Simulation summary

Crystal, Space group, System, Theory, Remark, Result
Hf5Se4, "I4/m, tetragonal", "selenium-site iodine, 1 in 12", BEEF-vdW, -, N(E) within ~0.4 eV of E_F 0.479 states/eV per atom
Ca5Ag, "C2/m, monoclinic", "neutral calcium-site vacancy (12-fold site), 36-atom cell", HISS, -, N(E) within ~0.4 eV of E_F 0.789 states/eV per atom
Ta2CrCo3, "R-3m, rhombohedral", "cobalt-site iron, 1 in 12", DFT-r2SCAN, -, N(E) within ~0.4 eV of E_F 1.134 states/eV per atom
Cu3SbS4, "Pmn2_1, orthorhombic", "copper-site rhodium (site 2 of 2), 1 in 12", DFT-PBEsol, -, N(E) within ~0.4 eV of E_F 0.409 states/eV per atom
Mg2Pt3Si, "R-3m, rhombohedral", "neutral magnesium-on-silicon antisite, 24-atom cell", DFT (LDA), -, N(E) within ~0.4 eV of E_F 0.241 states/eV per atom
Ta5Rh, P4/mmm, -, DFT-PBEsol, -, N(E) within ~0.4 eV of E_F 0.810 states/eV per atom
ScW2Al4, "I4/mmm, tetragonal", "aluminum-site indium, 1 in 16", DFT-PBEsol, -, N(E) within ~0.4 eV of E_F 0.471 states/eV per atom
ordered WGe0.75Si1.25, "Amm2, orthorhombic", "silicon-site aluminum (next to 3 Ge, 2 Si and 5 W), 5% Al", DFT-HSE06, -, N(E) within ~0.4 eV of E_F 0.131 states/eV per atom
NbNi2Al, "P6_3/mmc, hexagonal", "aluminum-site gallium, 1 in 8", DFT-HSE06, -, N(E) within ~0.4 eV of E_F 0.380 states/eV per atom
ScPdSn, "P-62c, hexagonal", "neutral tin-site vacancy, 36-atom cell", DFT-PBEsol, -, N(E) within ~0.4 eV of E_F 0.497 states/eV per atom
Mo3SnS7Te, "P3m1, trigonal", "molybdenum-site vanadium (site 1 of 3), 1 in 9", DFT-r2SCAN, -, N(E) within ~0.4 eV of E_F 0.136 states/eV per atom
D019 Mn3Ga, "P6_3/mmc, hexagonal", "manganese-site zirconium, 1 in 18", r²SCAN+rVV10, not the ground state, N(E) within ~0.4 eV of E_F 0.789 states/eV per atom; spin polarization near the Fermi level -45.04 %; net spin magnetic moment per cell 56.35 Bohr magnetons; highest spin magnetic moment among all atomic sites 3.634 Bohr magnetons
CaLaPd2As2, "P-3m1, trigonal", "neutral palladium-site vacancy, 24-atom cell", optB88-vdW, -, N(E) within ~0.4 eV of E_F 0.367 states/eV per atom
GaAl4Se7, Pmn21, -, r²SCAN+SOC, "doubtful: the average over energy may be far from the value at the Fermi level itself, and can even change the other way", N(E) within ~0.4 eV of E_F 0.229 states/eV per atom
Cu2Sb-type manganese aluminum germanide, "P4/nmm, tetragonal", "aluminum-site palladium, 1 in 8", DFT-r2SCAN, -, N(E) within ~0.4 eV of E_F 0.421 states/eV per atom; spin polarization near the Fermi level 4.16 %; net spin magnetic moment per cell 19.23 Bohr magnetons; highest spin magnetic moment among all atomic sites 2.701 Bohr magnetons
Mg4Ta3MnN8, "R-3m, rhombohedral", -, BEEF-vdW, -, N(E) within ~0.4 eV of E_F 0.308 states/eV per atom; spin polarization near the Fermi level 24.29 %; highest spin magnetic moment among all atomic sites 3.737 Bohr magnetons
ScNbGe, "I4/mmm, tetragonal", "neutral germanium-site vacancy, 30-atom cell", HISS, -, N(E) within ~0.4 eV of E_F 0.635 states/eV per atom
2H-niobium disulphide, -, "niobium-site scandium, 12.5% Sc", GFN1-xTB (tight binding), doubtful: it relaxed to a cell whose proportions differ from the given one's by over 8%, N(E) within ~0.4 eV of E_F 0.960 states/eV per atom
MgCuP, P63/mmc, -, rVV10, -, N(E) within ~0.4 eV of E_F 0.124 states/eV per atom
ordered Sn0.1Ge0.9, "Cm, monoclinic", "germanium-site indium (site 4 of 5), 1 in 27", DFT-r2SCAN, -, N(E) within ~0.4 eV of E_F 0.130 states/eV per atom
MgTi2CrIr2Al2, "P-4m2, tetragonal", "iridium-site manganese (14-fold site), 1 in 8", DFT-PBEsol, -, N(E) within ~0.4 eV of E_F 0.479 states/eV per atom; spin polarization near the Fermi level -2.03 %; net spin magnetic moment per cell 0.867 Bohr magnetons; highest spin magnetic moment among all atomic sites 2.082 Bohr magnetons
Mn5Al8, "R3m, rhombohedral", "aluminum-site copper (next to 8 Al and 4 Mn), 1 in 16", DFT-r2SCAN, doubtful, N(E) within ~0.4 eV of E_F 0.507 states/eV per atom; spin polarization near the Fermi level -36.32 %; highest spin magnetic moment among all atomic sites 3.782 Bohr magnetons
SrRh2SiGe, "I4mm, tetragonal", -, DFT-HSE06, -, N(E) within ~0.4 eV of E_F 0.244 states/eV per atom
Zr4InC2S, "P-6m2, hexagonal", "neutral carbon self-interstitial, 32-atom cell", DFT-r2SCAN, "doubtful: the average over energy may be far from the value at the Fermi level itself, and can even change the other way", N(E) within ~0.4 eV of E_F 0.328 states/eV per atom